formula & symmetry & system & functional & remark & formation energy [eV] \\
\hline
PdAg₁₅ & P6̄m2, #187 & neutral interstitial Ag (Agᵢ), silver-rich, 32 atoms/cell & rMS-RPBEl & doubtful: it includes the strain energy of another functional's geometry & 3.51 \\
UBC & Cmcm, #63 & neutral B vacancy defect (Vac_B), 24-atom cell, chemical potentials of the pure elements & PET-MAD-S 1.6 (machine-learned potential) & - & 2.55 \\
ordered Ge₀.₈₇₅Si₀.₁₂₅ & P4̄m2, #115 & neutral Ge vacancy defect (Vac_Ge) (site 1 of 4), silicon-rich, 32 atoms/cell & LDA & doubtful: it includes the strain energy of another functional's geometry & 3.17 \\
V2Co2Au & P4/mbm & neutral Co-on-Au antisite, 30-atom cell, from the pure elements & r2SCAN & doubtful: the cells may be in different spin or electronic states, so their differences needn't come from the stated change & 0.03 \\
Mo₄SSe₅Te₂ & P1, #1 & neutral Mo vacancy defect (Vac_Mo) (site 2 of 4), 24-atom cell, chemical potentials of the pure elements & HSE06 & doubtful: it includes the strain energy of another functional's geometry & 4.39 \\
HfPt4Se10 & P-3m1 & neutral Pt interstitial, 45-atom cell, from the pure elements & mBEEF & doubtful: it includes the strain energy of another functional's geometry & 1.03 \\
Hf₄PdCu & P4/mmm, #123 & neutral interstitial H (Hᵢ), 54-atom cell, chemical potentials of the pure elements & AM05 & doubtful: it includes the strain energy of another functional's geometry & -0.68 \\
ZrPtSe2Te2 & P3m1 & neutral Zr vacancy (next to 3 Se and 3 Te), 36-atom cell, from the pure elements & N12 & doubtful: it includes the strain energy of another functional's geometry & 4.46 \\
Hf₂Ga₂Al & P4/mbm, #127 & neutral Al vacancy defect (Vac_Al), 40-atom cell, chemical potentials of the pure elements & r²SCAN+D3(BJ)+SOC & doubtful: it includes the strain energy of another functional's geometry & 2.13 \\
In₇AlP₄As₄ & Cmm2, #35 & neutral P on the As site (P_As) (next to 4 In), 32-atom cell, chemical potentials of the pure elements & PBEsol & - & -0.05 \\
TaMo₄N₅ & Amm2, #38 & neutral N vacancy defect (Vac_N) (site 2 of 5), 50-atom cell, chemical potentials of the pure elements & PBEsol & - & 0.49 \\
K2B2S7 & P-1 & neutral S vacancy (site 3 of 4), 44-atom cell, from the pure elements & PBEsol & doubtful: it relaxed to a cell whose proportions differ from the given one's by over 8% & 0.57 \\